Q: What does WC give for a (0 0 1)-oriented surface of marrite (AgPbAsS₃) (t_film = 7.3 Å)?
A: The ionization potential is 5.0 eV.

Task: estimate the GGA-PBEsol result for a neutral gold vacancy (V_Au) (site 2 of 4) in Au₇In₆Sb₂ (space group P3̄m1) (supercell size: 45 atoms, reference: pure elements) (remark: doubtful).
Answer: formation energy 0.5 eV

Q: What does r²SCAN give for Cr₃Au₅ (space group Cmmm) (remark: not the ground state)?
A: The volume is 17 Å³ per atom.

Q: What does SevenNet-l3i5 (machine-learned potential) give for BaI₄ (space group P1̄)?
A: The formation energy is -1.2 eV per atom.

Task: estimate the HSE result for silicon replacing germanium (Si_Ge) (site 4 of 4) in Sn₅Ge₇ (space group P2) (1 of 14 replaced).
Answer: density of states within about 0.4 eV of the Fermi level 0.035 states/eV per atom

Task: estimate the r²SCAN result for S substituting for N (next to 3 Hf and 3 Zr) in Hf3ZrC3N (space group Cm) (1 in 6).
Answer: density of states within about 0.4 eV of the Fermi level 0.165 states/eV per atom

Task: estimate the HISS result for a (0 1 0)-oriented surface of CuAlSeTe (space group Cc) (t_film = 12.2 Å).
Answer: calculated smallest direct gap 2.796 eV

Q: What does r²SCAN give for ordered Sr₀.₅Ca₀.₅Mg₂Al₂N₄ (space group P1)?
A: The formation energy is -1.3 eV per atom.

Q: What does HSE12s give for antimony replacing aluminum (Sb_Al) in B2 RuAl (6.25% Sb doping)?
A: The density of states within about 0.4 eV of the Fermi level is 0.510 states/eV per atom.

Q: What does TM give for As substituting for S (site 1 of 3) in Ag2CdSiS4 (space group Pmn21) (1 in 16)?
A: The net spin moment of the cell is 0.999 μB and the largest spin moment on one atom is 0.258 μB.

Task: estimate the GGA-PBEsol result for neutral antisite hafnium on the rhodium sublattice (Hf_Rh) in Hf₄RhAu (space group P4/mmm) (supercell size: 24 atoms, reference: pure elements).
Answer: formation energy 3.4 eV

Task: estimate the r²SCAN result for calcium replacing hafnium (Ca_Hf) in ferroelectric orthorhombic HfO₂ (1 of 8 replaced).
Answer: substitution energy 6.7 eV

Task: estimate the AM05 result for a (112̄0)-oriented surface of SrNiCu₂ (space group R3m) (t_film = 4.1 Å).
Answer: surface energy 1.4 J/m²

Task: estimate the HSE result for a (1 1 0)-oriented surface of TiSnS₂Se₂ (space group Imm2) (t_film = 15.3 Å).
Answer: calculated band gap 0.9 eV

Q: What does r²SCAN give for Nb3Cu (space group Pm-3n)?
A: The density of states within about 0.4 eV of the Fermi level is 1.120 states/eV per atom.

Task: estimate the rVV10 result for aluminum replacing gallium (Al_Ga) (site 4 of 5) in ordered In₀.₃₇₅Ga₀.₆₂₅Se₀.₇₅S₀.₂₅ (space group Pm) (1 of 10 replaced).
Answer: substitution energy -0.5 eV

Q: What does GGA-PBEsol give for a (112̄0)-oriented surface of Ti₂VMoC₄ (space group R3m) (t_film = 7.5 Å)?
A: The work function is 4.1 eV.

Task: estimate the HISS result for a (1 1 0)-oriented surface of Sc₃Se (space group I4̄) (t_film = 7.8 Å).
Answer: density of states within about 0.2 eV of the Fermi level 0.564 states/eV per atom

Q: What does GGA-PBEsol give for the (0001) surface of HfSi2 (space group P6222) (11.3 Å film) (remark: doubtful)?
A: The density of states within about 0.2 eV of the Fermi level is 0.389 states/eV per atom.

Q: What does MACE-MPA-0 (machine-learned potential) give for Ba₃InO (space group Pm3̄m)?
A: The formation energy is -1.3 eV per atom.

Q: What does GGA-PBEsol give for In₉Sn₂Bi (space group P4/mmm)?
A: The lattice constant a is 4.840 Å and the lattice constant c is 13.48 Å.

Q: What does GGA-PBEsol give for Zr4CuGa (space group P4/mcc)?
A: The elastic constant C33 is 132.2 GPa, the elastic constant C44 is 29.02 GPa, the Poisson's ratio (Hill average) is 0.398, the longitudinal speed of sound in a polycrystal is 4.537 km/s, the transverse speed of sound in a polycrystal is 1.866 km/s and the elastic Debye temperature is 235.5 K.

Q: What does PET-OMat-S (machine-learned potential) give for gold replacing platinum (Au_Pt) (next to 12 Pt) in Pt₇Cu (space group Fm3̄m) (1 of 28 replaced)?
A: The substitution energy is 0.5 eV.

Task: estimate the GGA-PBEsol result for vanadium replacing silicon in orthorhombic ZnSiN₂ (space group Pna2₁) (1 of 8 replaced).
Answer: substitution energy 2.0 eV